Computed values

Task: estimate the LDA result for Sc2IrNi3 (R-3m).
Answer: electronic density of states near the Fermi level (within about 0.4 eV) 0.844 states/eV per atom

Task: estimate the PBEsol result for Ti6Si3N2 (C2/m).
Answer: electronic density of states near the Fermi level (within about 0.4 eV) 0.625 states/eV per atom

Task: estimate the HSE06 result for Co substituting for Ir in IrO2 (Pa-3) (1 in 16).
Answer: electronic density of states near the Fermi level (within about 0.4 eV) 0.493 states/eV per atom

Task: estimate the BEEF-vdW result for a neutral Hf vacancy (next to 6 N) in Hf2Nb4CN5 (P3m1) (48-atom cell).
Answer: electronic density of states near the Fermi level (within about 0.4 eV) 0.260 states/eV per atom